DFT results

crystal; space group; theory; shear modulus [GPa]; Young's modulus [GPa]
NaAuTe4; #14; r²SCAN+rVV10; 10; 27
NaAuS; P42/ncm; DFT (PBE); 10.4; 28
ferroelectric tin thiohypodiphosphate; -; r²SCAN+rVV10; 14; 35
ReCoNi2; #59; DFT (r2SCAN); 113; 297